Simulation summary

Si-H-terminated α-cristobalite SiO2(101) (4.9 groups/nm²), reaction Si-H* + aniline → Si-NHPh* + H2, 1.63 nm² supercell / ωB97M-V//r2SCAN+rVV10 with a CCSD(T) cluster correction (remark: r2SCAN+rVV10 missed its lab check on barriers) / transition-state energy relative to the separated reactants: 1.56 eV